r²SCAN predicts that cubic CdFe$_{4}$Ta (F-43m) has a single-crystal elastic constant C44 of 105.2 GPa, a largest atomic spin magnetic moment of 2.434 Bohr magnetons, a ν$_{VRH}$ of 0.229, an aggregate compressional wave velocity V$_{P}$ of 4.897 km s⁻¹, an aggregate shear-wave velocity V$_{S}$ of 2.905 km s⁻¹ and a Debye temperature derived from elastic moduli of 400.9 K.